Cd4SSe2Te in #6 | DFT (PBEsol) | distance from tellurium to the closest atom in its first coordination shell 2.766 angstrom | longest Te–neighbour distance in the first coordination sphere 2.796 angstrom
ordered SnS0.5Te0.5 in #8 | DFT (PBEsol) | distance from tellurium to the closest atom in its first coordination shell 3.110 angstrom | longest Te–neighbour distance in the first coordination sphere 3.126 angstrom